Crystal, Space group, Method, Epitaxial strain on h-BN(0001) (best simple symmetry-preserving lattice match) [%]
La2Co15Br2, No. 147, r2SCAN meta-GGA, 1.3